Computed values

quartz (silicon(IV) oxide) (space group P3221, trigonal), P_Si–V_O, M_tot = 0 μ_B at q = +1, M_tot = 1 μ_B at q = 0, metastable state at q = 0 by r2SCAN (remark: one vibration describes it poorly; such values missed their lab check) => Huang–Rhys factor for lattice relaxation after the charge-state change 0 → +1, evaluated in charge state +1 82, ħω_eff, charge state q = +1, along the +1/0 configuration coordinate 22 meV, ħω_eff, charge state q = 0, along the +1/0 configuration coordinate 23 meV, emission FWHM at 0 K for hole capture in charge state 0 0.62 eV
monoclinic HfO2 (space group P21/c), P on O's site, on the O site with 4 Hf neighbours at a mean 2.20 Å, net spin 0 μB at charge +5 and 1 μB at charge +4, in a metastable form at charge +5 by r2SCAN (remark: it has rearranged away from the named sites; one charge is never the lowest (negative U); an unsure charge correction; one vibration describes it poorly; such values missed their lab check) => Huang–Rhys factor for lattice relaxation after the charge-state change +4 → +5, evaluated in charge state +5 28, ħω_eff, charge state q = +5, along the +5/+4 configuration coordinate 59 meV, Huang–Rhys factor for lattice relaxation after the charge-state change +5 → +4, evaluated in charge state +4 75, ħω_eff, charge state q = +4, along the +5/+4 configuration coordinate 30 meV, full width at half maximum of the emission band at 0 K for electron capture at charge +5 0.39 eV
β-trisilicon tetranitride (space group P63/m, hexagonal), Ge_N, N site with 3 Si ligands, mean bond length 1.73 Å, net spin moment 0 μB when the charge is +3 and 1 μB when it is +2, metastable geometry at charge +3 by HISS (remark: a lower electronic state was found; one charge is never the lowest (negative U); one vibration describes it poorly; such values missed their lab check) => Huang–Rhys factor for lattice relaxation after the charge-state change +2 → +3, evaluated in charge state +3 34, ħω_eff, charge state q = +3, along the +3/+2 configuration coordinate 38 meV, Huang–Rhys factor for lattice relaxation after the charge-state change +3 → +2, evaluated in charge state +2 46, ħω_eff, charge state q = +2, along the +3/+2 configuration coordinate 39 meV, full width at half maximum of the emission band at 0 K for electron capture at charge +3 0.50 eV
InGaZnO4 (space group P2/m), P on O's site, with its cations ordered, on the O site with 3 In + 1 Zn neighbours at a mean 2.12 Å, net spin 1 μB at charge +4 and 0 μB at charge +3 by r2SCAN (remark: it has rearranged away from the named sites; one charge is never the lowest (negative U); an unsure charge correction; one vibration describes it poorly; from an extrapolated curve; such values missed their lab check) => Huang–Rhys factor for lattice relaxation after the charge-state change +4 → +3, evaluated in charge state +3 38